| crystal | space group | system | measured | theory | elastic Debye temperature [K] |
|---|---|---|---|---|---|
| MoTiN2 (molybdenum titanium nitride) | P4/mmm | - | - | rev-vdW-DF2 | 640.9 |
| YB2 | P6/mmm | on the lattice of ScB2 | - | r²SCAN | 924.8 |
| Al2PAs | Cm | - | - | PET-OMat-S (machine-learned potential) | 445.1 |
| Si3Ge8C | Pm | - | - | GFN1-xTB (tight binding) | 327.4 |
| zinc telluride | P6422 | - | ZnTe (F-43m): Debye temperature = 223 K | PET-MAD-S 1.6 (machine-learned potential) | 248.7 |
| Ga5AlAs6 (gallium aluminum arsenide) | Cm | - | - | PET-OMat-S (machine-learned potential) | 324.6 |
| ordered Cd0.5Hg0.5Te | P4/mmm | - | - | r2SCAN+rVV10 | 181.4 |
| NaAgSe (sodium silver selenide) | P4/nmm | - | - | r2SCAN+rVV10 | 230.3 |
| CdSnO3 | R3c | - | - | SevenNet-0 (machine-learned potential) | 420.9 |
| InGaAsSb | Pmm2 | - | - | PET-OMAD-S (machine-learned potential) | 228.6 |
| ScCuOSe | Pmm2 | - | - | GGA-PBE | 377.0 |
| VTaN2 (vanadium tantalum nitride) | P-3m1 | - | - | DFT-LDA | 701.5 |